## WPbO4 (P2_13), Bi_W, 1 of 4 replaced
WC results
net μ_spin per cell: 1 Bohr magnetons
maximum spin magnetic moment on a single atom: 0.238 Bohr magnetons